Computed values

## ordered Mg$_{0.75}$Zn$_{0.25}$F$_2$ [Pmmm], neutral V$_{F}$ (site 2 of 4), vs. pure elements, 36 atoms/cell
PBE results
ΔE$_f$: 5.54 eV

## AlFe$_2$Cr [Fm$\bar{3}$m], neutral Cr$_{Fe}$, vs. pure elements, 32 atoms/cell
PET-OMat-S (machine-learned potential) results
ΔE$_f$: 0.21 eV

## ordered Hf$_{0.25}$Zr$_{0.5}$Ti$_{0.25}$O$_2$ [I$\bar{4}$], neutral V$_{Zr}$ (4-fold site), vs. pure elements, 24 atoms/cell
LDA results
remark: doubtful: it includes the strain energy of another functional's geometry
ΔE$_f$: 17.37 eV

## CsRbO6Cl2 [R3m], neutral Cl vacancy (site 2 of 2), 30-atom cell, from the pure elements
PBE results
ΔE$_f$: 1.30 eV

## w-InN, neutral In$_{i}$, 36-atom cell, In-rich growth conditions
PBEsol results
ΔE$_f$: 5.38 eV

## Ba2ZrTiO6 [Fm-3m], neutral Zr vacancy, 40-atom cell, from the pure elements
r2SCAN results
ΔE$_f$: 16.56 eV

## TaTiSi$_4$ [F222], neutral V$_{Ti}$, vs. pure elements, 36 atoms/cell
r²SCAN+SOC results
remark: doubtful: it includes the strain energy of another functional's geometry
ΔE$_f$: 4.00 eV

## alpha-Sn [Fd$\bar{3}$m], neutral V$_{Sn}$, vs. pure elements, 32 atoms/cell
LDA results
remark: doubtful: it includes the strain energy of another functional's geometry
ΔE$_f$: 2.34 eV
lab value: Sn (I41/amd): vacancy formation energy = 0.5 eV (positron annihilation)

## ordered In$_{0.8}$Ga$_{0.2}$P$_{0.6}$As$_{0.4}$ [Cm], neutral P$_{i}$, vs. pure elements, 30 atoms/cell
PBE results
remark: doubtful
ΔE$_f$: 2.12 eV

## rutile RuO$_2$, neutral O$_{i}$, 24-atom cell, Ru-rich growth conditions
PET-OMat-S (machine-learned potential) results
ΔE$_f$: 4.56 eV

## ordered KBr$_{0.75}$Cl$_{0.25}$ [Im$\bar{3}$m], neutral K$_{i}$, vs. pure elements, 32 atoms/cell
PBE results
remark: doubtful: it includes the strain energy of another functional's geometry
ΔE$_f$: 3.40 eV

## GeSi$_2$ [P3m1], neutral Li$_{i}$, 24-atom cell, Ge-rich growth conditions
LDA results
remark: doubtful: it includes the strain energy of another functional's geometry
ΔE$_f$: 0.22 eV

## Co2Pd [Immm], neutral Pd vacancy, 27-atom cell, Co-rich
PET-OMat-S (machine-learned potential) results
ΔE$_f$: 1.95 eV

## ordered Sr$_2$Mg$_{0.5}$Zn$_{0.5}$N$_2$ [Cmmm], neutral V$_{N}$ (next to 1 Mg), vs. pure elements, 30 atoms/cell
LDA results
remark: doubtful: it includes the strain energy of another functional's geometry
ΔE$_f$: 2.02 eV

## W2Mo2SSe7 [Cm], neutral S-on-Se antisite (site 5 of 7), 24-atom cell, from the pure elements
MACE-MPA-0+D3(BJ) (machine-learned potential) results
ΔE$_f$: -0.40 eV

## AlN [F$\bar{4}$3m], neutral N$_{i}$, 54-atom cell, Al-rich growth conditions
r2SCAN results
remark: doubtful: it includes the strain energy of another functional's geometry
ΔE$_f$: 8.43 eV

## ordered Hf$_{0.75}$Zr$_{0.25}$C [R$\bar{3}$m], neutral V$_{C}$ (next to 3 Hf and 3 Zr), vs. pure elements, 32 atoms/cell
r2SCAN results
remark: doubtful: it includes the strain energy of another functional's geometry
ΔE$_f$: 1.77 eV

## ordered LiGa$_{0.5}$Al$_{0.5}$Ge [R3m], neutral Al$_{Ga}$, vs. pure elements, 24 atoms/cell
AM05 results
remark: doubtful: it includes the strain energy of another functional's geometry
ΔE$_f$: 0.01 eV

## ordered Sn$_{0.25}$Ge$_{0.25}$Si$_{0.5}$O$_2$ [Cmmm], neutral V$_{O}$ (next to 1 O, 2 Si and 1 Sn), vs. pure elements, 24 atoms/cell
PBE results
ΔE$_f$: 3.55 eV

## Ir$_3$LaB$_2$ [P6/mmm], neutral V$_{B}$, vs. pure elements, 36 atoms/cell
PBEsol results
ΔE$_f$: 1.03 eV

## ReMoS$_2$Se$_2$ [P1], neutral S$_{i}$, vs. pure elements, 24 atoms/cell
rev-vdW-DF2 results
remark: doubtful: it includes the strain energy of another functional's geometry
ΔE$_f$: 3.02 eV

## ordered Cd$_{0.5}$Zn$_{0.5}$O [R3m], neutral V$_{O}$ (next to 1 Cd and 3 Zn), vs. pure elements, 28 atoms/cell
SevenNet-0+D3(BJ) (machine-learned potential) results
ΔE$_f$: 3.51 eV

## ordered Ta$_{0.5}$Nb$_{0.5}$N [P$\bar{6}$m2], neutral H$_{i}$, vs. pure elements, 36 atoms/cell
PBE results
remark: doubtful: it includes the strain energy of another functional's geometry
ΔE$_f$: 1.20 eV

## BaSrCl4 [P4/mmm], neutral Ba vacancy, 24-atom cell, from the pure elements
PBE+D3 results
remark: doubtful: it includes the strain energy of another functional's geometry
ΔE$_f$: 10.48 eV

## MoSi$_3$C$_4$ [Cm], neutral C$_{Si}$ (site 5 of 6), vs. pure elements, 32 atoms/cell
r2SCAN results
remark: doubtful: it includes the strain energy of another functional's geometry
ΔE$_f$: 4.78 eV

## ordered Ge$_{0.5}$Si$_{0.5}$O$_2$ [C222$_1$], neutral Ge$_{i}$, vs. pure elements, 24 atoms/cell
vdW-DF-cx results
remark: doubtful: it includes the strain energy of another functional's geometry
ΔE$_f$: 2.86 eV

## ordered Sc$_{0.5}$Al$_{0.5}$N [Cmmm], neutral V$_{Al}$, +1.6% biaxial strain in the (110) plane (cubic {100}), 32-atom supercell, referenced to the pure elements
LDA results
remark: doubtful: it includes the strain energy of another functional's geometry
ΔE$_f$: 6.44 eV

## ordered Mg$_{0.5}$Zn$_{0.5}$Ga$_2$O$_4$ [F$\bar{4}$3m], neutral Zn$_{Ga}$, vs. pure elements, 28 atoms/cell
SevenNet-0 (machine-learned potential) results
ΔE$_f$: 2.57 eV

## Li2AgSn [Fm-3m], neutral Ag-on-Sn antisite, 32-atom cell, from the pure elements
PET-OMat-S (machine-learned potential) results
ΔE$_f$: 0.26 eV

## AgSbTe2 [R-3m], neutral Ag-on-Sb antisite, 28-atom cell, from the pure elements
LDA results
remark: doubtful: it includes the strain energy of another functional's geometry
ΔE$_f$: 0.65 eV

## TiSb$_2$ [I4/mcm], neutral Sb$_{Ti}$, 24-atom cell, Sb-rich growth conditions
PBEsol results
ΔE$_f$: 1.59 eV

## ordered Ga$_{0.5}$Al$_{0.5}$P [P$\bar{4}$m2], neutral P$_{i}$, vs. pure elements, 32 atoms/cell
PBEsol results
ΔE$_f$: 3.05 eV